DFT results

rev-vdW-DF2 predicts that adsorbed NH2NH on Ru(10-15) bearing 2.2 preadsorbed trimethylenemethane (tmm) units per nm² (1.35 nm² cell, tmm: trimethylenemethane) (remark: the layer rearranges into a lower form than its reference; the search may have missed a lower arrangement of the layer) has a shortest N–Ru bond length between adsorbate and surface of 2.13 Å, a length of the N–H bond in the adsorbed state of 1.03 Å and a N–N bond distance in the adsorbate of 1.45 Å.